Computed values

Within r²SCAN+rVV10, a substrate-free Hf0.5Zr0.5O2 film 4 cation layers thick, cut parallel to the (001) plane of the monoclinic P21/c crystal (2 H2O adsorbed on each side of the slab per 27 Å² cell, alternating Hf and Zr cation planes) (remark: not checked against measurements; sensitive to the arrangement of H; the k-mesh can miss a band edge) is found to have an E_EA from the bulk CB edge on the high-vacuum-level side of the film of 2.10 eV and a χ (bulk CBM, lower-E_vac side) of 1.92 eV. a substrate-free HfO2 film 8 cation layers thick, cut parallel to the (-101) plane of the monoclinic P21/c crystal (3 HCl(ads) per side per cell, cell area 35 Å²) was studied in r²SCAN+rVV10 (remark: not checked against measurements; some molecules are loosely bound and turn easily; sensitive to the arrangement of H; the k-mesh can miss a band edge), where its electron affinity (EA) based on the bulk conduction band edge, averaged over the top and bottom surfaces equals 3.44 eV. a free-standing (010) film of 6 cation layers cut from antipolar orthorhombic (Pbca) ZrO2 (indexed on a 10.1 × 5.3 × 5.1 Å cell, with 2 H2O taken up on each face per 51 Å² cell) was studied in r²SCAN+rVV10 (remark: not checked against measurements; sensitive to the arrangement of H; the k-mesh can miss a band edge), where its electron affinity (EA) based on the bulk conduction band edge, averaged over the top and bottom surfaces equals 2.86 eV.